Calculated properties

Calculations on a Ga atom (bonded to 4 O at 1.83 to 1.89 Å) in a-Ga-Zn-O (cation ratio Ga:Zn = 2:1) (defect-free, melt-quenched sample 2) with LAK on r2SCAN geometries (remark: such values missed their lab check; a learned potential made the glass) yield a ⁷¹Ga quadrupole coupling constant (C_Q) of -13.8 MHz.
Calculations on a Ga atom (bonded to 4 O; 3.05 Å from the defect) at an O vacancy holding one H (charge +1; as H on metal; the missing O was bonded to 1 In, 1 Ga and 1 Zn; nearest metals Ga at 2.0 Å, In at 2.3 Å, Zn at 2.5 Å, Ga at 2.8 Å and Ga at 3.2 Å) in amorphous InGaZnO4 with r2SCAN meta-GGA (remark: such values missed their lab check; a learned potential made the glass) yield a ⁷¹Ga quadrupole coupling constant (C_Q) of 19.5 MHz and an electric-field-gradient (EFG) asymmetry η of 0.75.
Calculations on a Ga atom (bonded to 4 O; 3.45 Å from the defect) at an O vacancy holding one H (charge -1; as H on metal; the missing O was bonded to 3 Ga; nearest metals Ga at 1.1 Å, Ga at 1.6 Å, Ga at 2.5 Å, Ga at 3.1 Å and Ga at 3.4 Å) in amorphous form of Ga₂O₃ with HSE06 on r2SCAN geometries (remark: such values missed their lab check; a learned potential made the glass; metals trap two of the electrons, and in HSE06 such forms are almost never as stable as charge +1) yield a ⁷¹Ga quadrupole coupling constant (C_Q) of 27.1 MHz.
Calculations on a Ga atom (bonded to 4 O at 1.79 to 1.88 Å) in a-In–Ga–Zn–O with cation ratio In:Ga:Zn = 2:2:1 (defect-free, melt-quenched sample 3) with LAK on r2SCAN geometries (remark: such values missed their lab check; a learned potential made the glass) yield a ⁷¹Ga quadrupole coupling constant (C_Q) of -24.4 MHz.
With r2SCAN meta-GGA, we obtain for a Ga atom (bonded to 4 O; 3.70 Å from the defect) at an O vacancy holding one H (charge +1; as H on metal; the missing O was bonded to 2 In, 1 Ga and 1 Zn; nearest metals Ga at 1.7 Å, In at 2.1 Å, In at 2.6 Å, Zn at 2.6 Å and Ga at 3.7 Å) in amorphous In-Ga-Zn oxide (In:Ga:Zn = 1:3:2) (remark: such values missed their lab check; a learned potential made the glass) a ⁷¹Ga quadrupole coupling constant (C_Q) of -18.8 MHz and an electric-field-gradient (EFG) asymmetry η of 0.36.
Calculations on a Ga atom (with a share of the trapped electrons; neighbours O at 1.88, 1.92 and 1.94 Å; nearest metal Ga at 2.41 Å; 3.23 Å from the defect) at interstitial H (charge -1; as a hydroxyl; nearest metals Ga at 2.3 Å, Ga at 2.4 Å, Ga at 2.4 Å, Ga at 2.9 Å and Ga at 3.0 Å) in a-Ga-Zn-O (cation ratio Ga:Zn = 5:1) with HSE06 on r2SCAN geometries (remark: such values missed their lab check; a learned potential made the glass; metals trap two of the electrons, and in HSE06 such forms are almost never as stable as charge +1; the sign means little, as η is near 1) yield a ⁷¹Ga quadrupole coupling constant (C_Q) of 34.8 MHz and an electric-field-gradient (EFG) asymmetry η of 0.96.
With r2SCAN with semicore states, we obtain for a Ga atom (bonded to 5 O at 1.86 to 2.14 Å) in a-In–Ga–Zn–O with cation ratio In:Ga:Zn = 1:2:1 (defect-free, melt-quenched sample 2) (remark: such values missed their lab check; a learned potential made the glass) a ⁷¹Ga quadrupole coupling constant (C_Q) of 13.0 MHz.
With LAK on r2SCAN geometries, we obtain for a Ga atom (bonded to 4 O at 1.82 to 1.87 Å) (the higher in coupling of 2 such) in a-In-Ga-O (cation ratio In:Ga = 1:5) (defect-free, melt-quenched sample 1) (remark: such values missed their lab check; a learned potential made the glass) a ⁷¹Ga quadrupole coupling constant (C_Q) of 7.2 MHz.
Calculations on a Ga atom (bonded to 4 O; 3.65 Å from the defect) at an O vacancy holding two H (charge 0; as two H on metals; the missing O was bonded to 2 In and 1 Ga; nearest metals Ga at 1.9 Å, In at 2.1 Å, In at 2.2 Å, Ga at 3.6 Å and In at 3.7 Å) in a-In-Ga-O (cation ratio In:Ga = 1:1) with LAK on r2SCAN geometries (remark: such values missed their lab check; a learned potential made the glass) yield a ⁷¹Ga quadrupole coupling constant (C_Q) of -18.0 MHz.
With r2SCAN meta-GGA, we obtain for a Ga atom (bonded to 4 O; 3.94 Å from the defect) at an O vacancy (charge +2; the missing O was bonded to 1 Ga and 3 Zn; nearest metals Zn at 1.9 Å, Zn at 2.4 Å, Ga at 2.8 Å, Zn at 3.0 Å and Zn at 3.1 Å) in amorphous In-Ga-Zn oxide (In:Ga:Zn = 1:3:6) (remark: such values missed their lab check; a learned potential made the glass) a ⁷¹Ga quadrupole coupling constant (C_Q) of 14.7 MHz and an electric-field-gradient (EFG) asymmetry η of 0.40.
Calculations on a Ga atom (bonded to 4 O; 3.94 Å from the defect) at an O vacancy holding two H (charge 0; as two H on metals; the missing O was bonded to 3 In and 1 Ga; nearest metals Ga at 1.9 Å, In at 2.2 Å, In at 2.3 Å, In at 2.5 Å and In at 3.4 Å) in a-In-Ga-O (cation ratio In:Ga = 2:1) with r2SCAN meta-GGA (remark: such values missed their lab check; a learned potential made the glass) yield a ⁷¹Ga quadrupole coupling constant (C_Q) of 15.2 MHz and an electric-field-gradient (EFG) asymmetry η of 0.64.